Computed values

TiIr3Al2 in P4/mmm was studied in r²SCAN, where its wavelength (dip in reflectance) equals 400 nm and its reflectance (dip in reflectance) equals 44 %.

Within r²SCAN, tetragonal Y2ZrGa9 in #123 is found to have a mean Bader basin volume (Y) of 15.0 Å³, a mean Bader basin volume (Zr) of 15.3 Å³ and a mean Bader basin volume (Ga) of 19.5 Å³.

Within r²SCAN shifted to the HSE06 gap, monoclinic Sr2Ag(PO4)2 in #12 is found to have a refractive index at long wavelengths of 1.83, an electronic permittivity of 3.33, a refractive index at 589 nm of 2.21, a birefringence at long wavelengths of 0.385, a birefringence at 589 nm of 1.207 and an onset of direct absorption at 1 per μm of 2.32 eV.

Mg3Pd12Cu in P4/mmm was studied in r²SCAN, where its formation energy equals -0.4 eV per atom.

orthorhombic Pa3B2C4 in #71 was studied in r²SCAN, where its interband ε2 (0.5 eV) equals 35, its interband ε2 (0.75 eV) equals 28, its interband ε2 (1 eV) equals 17, its interband ε2 (1.25 eV) equals 15, its interband ε2 (1.5 eV) equals 16 and its interband ε2 (2 eV) equals 17.

Within r²SCAN, tetragonal SrZn2Sn2 in #139 is found to have a width of hyperbolic range of 0.49 eV and a mean interband ε2 from 800 to 2500 nm of 24.

Within r²SCAN, V3GaC in Cmcm is found to have a colour CIELAB (L*) of 78, a colour CIELAB (a*) of 0.00, a colour CIELAB (b*) of 2 and a colour CIELAB (C*) of 2.

Within r²SCAN+rVV10 shifted to the HSE06 gap, monoclinic C7H13Cl2N3O2 in #4 is found to have a refractive index at 589 nm (along b) of 1.56, a refractive index at 589 nm (nearly perpendicular to the ab plane) of 1.72 and a refractive index at 589 nm (at 10° from a) of 1.74.